Calculated properties

| crystal | system | method | remark | anharmonicity-corrected wavenumber (Morse model) [cm⁻¹] |
|---|---|---|---|---|
| α-quartz SiO2(10-10) with 7.6 vicinal silanols per nm² | band of the O-H stretch of weakly hydrogen-bonded OH bonded to Si (3 modes per cell) at the reacting site before the step O-H* + HfCl4 → O-HfCl3* + HCl, 1.3 nm² cell | r2SCAN+rVV10 | such values missed their lab check in r2SCAN+rVV10; rough for a hydrogen-bonded group | 3424 |
| hydroxylated α-Al$_2$O$_3$(0001) with a bridging OH density of 15.3 nm⁻² | band of the O-H stretch of hydrogen-bonded OH bonded to two Al and Zn (the lower in wavenumber of 2 such; one mode per cell) at the reacting site after the step O-SiMe3* + ZnEt2 → O-ZnEt* + SiMe3Et (earlier: SiMe3(NMe2) binds at O-H and loses NMe2 as HNMe2), 1.4 nm² per periodic cell | r2SCAN+rVV10 | such values missed their lab check in r2SCAN+rVV10; the product may have lower forms; rough for a hydrogen-bonded group | 3302 |
| β-Si$_3$N$_4$(0001) surface terminated with 6.0 NH$_2$ and 6.0 NH per nm² | band of the antisymmetric N-H stretch of weakly hydrogen-bonded NH2 bonded to Si (one mode per cell) at the reacting site after the step N-HfCl3* + N2H4 → N-HfCl2(NHNH2)* + HCl (earlier: HfCl4 binds at N-H and loses Cl as HCl), 1.5 nm² per periodic cell | r2SCAN+rVV10 | such values missed their lab check in r2SCAN+rVV10; the product may have lower forms; rough for a hydrogen-bonded group | 3444 |
| hydroxylated (001) surface of monoclinic HfO$_2$ with 7.6 bridging OH groups per nm² | band of the O-H stretch of hydrogen-bonded OH bonded to two Hf (the lower in wavenumber of 2 such; one mode per cell) at the reacting site after the step O-H* + MoO2Cl2 → O-MoO2Cl* + HCl, 1.1 nm² per periodic cell | r2SCAN+rVV10 | such values missed their lab check in r2SCAN+rVV10; the product may have lower forms; rough for a hydrogen-bonded group | 2706 |
| amorphous InGaZnO4 with 6.9 OH per nm² | band of the O-H stretch of weakly hydrogen-bonded OH bonded to two Zn (one mode per cell) at the reacting site before the step O-HfCl3* + H2O → O-HfCl2(OH)* + HCl (earlier: HfCl4 binds at O-H and loses Cl as HCl), 1.2 nm² cell | r2SCAN+rVV10 | such values missed their lab check in r2SCAN+rVV10; one small patch, and a learned potential made the glass; other bonds also changed, which the equation doesn't show; rough for a hydrogen-bonded group | 3536 |
| mixed adlayer of H$_2$S, SH and H on sphalerite-structure ZnS(110), formed by adsorbing one molecule per top-layer Zn and dissociating a third of the molecules | band of the less bonded S-H stretch of hydrogen-bonded SH2 bonded to Zn (one mode per cell) at the reacting site before the step S-H* + HfCl4 → S-HfCl3* + HCl, 1.2 nm² per periodic cell | r2SCAN+rVV10 | rough for a hydrogen-bonded group | 2285 |
| NH$_2$/H-terminated AlN(10$\bar{1}$0) (one NH$_2$ on each surface Al, one H on each surface N) | band of the symmetric N-H stretch of hydrogen-bonded NH2 bonded to Al and Hf (one mode per cell) at the reacting site after the step N-H* + N-Hf(NH2)3* → (N)2Hf(NH2)2* + NH3 (earlier: HfCl4 binds at N-H and loses Cl as HCl, then NH3 replaces the grafted group's Cl with NH2, releasing HCl (three times)), 0.9 nm² per periodic cell | r2SCAN+rVV10 | the product may have lower forms; rough for a hydrogen-bonded group | 3115 |